CaGe2NbO7 (C2) by r²SCAN → n(O 2p) per atom summed over filled states 5.0, centroid of the occupied O 2p PDOS (E_VBM = 0) -5.64 eV
Ca2ZnGa2 (C2/m) by r²SCAN → n(Zn 3d) per atom summed over filled states 10, centre of gravity of the occupied Zn 3d states with respect to the Fermi energy -7.32 eV, n(Ga 4s) per atom summed over filled states 1.5, centre of gravity of the occupied Ga 4s states with respect to the Fermi energy -6.05 eV, n(Ga 4p) per atom summed over filled states 3.1, centre of gravity of the occupied Ga 4p states with respect to the Fermi energy -1.79 eV
Ba₅P₅Br₃ (C2/m) by r²SCAN+rVV10 → n(Ba 5p) per atom summed over filled states 6.0, centre of gravity of the occupied Ba 5p states with respect to the Fermi energy -13.81 eV, n(P 3p) per atom summed over filled states 4.2, n(Br 4p) per atom summed over filled states 5.8, centre of gravity of the occupied Br 4p states with respect to the Fermi energy -4.39 eV
CrRh2Ir (Amm2) by r²SCAN → n(Cr 3d) per atom summed over filled states 4.9, centre of gravity of the occupied Cr 3d states with respect to the Fermi energy -2.45 eV, n(Rh 4d) per atom summed over filled states 8.2, centre of gravity of the occupied Rh 4d states with respect to the Fermi energy -3.29 eV, n(Ir 5d) per atom summed over filled states 7.8, centre of gravity of the occupied Ir 5d states with respect to the Fermi energy -3.69 eV